Calculated properties

- Cs3OBr in P6_3/mmc: r2SCAN+rVV10 average phonon frequency of the Cs atoms 63 cm^-1, average phonon frequency of the O atoms 238 cm^-1, average phonon frequency of the Br atoms 53 cm^-1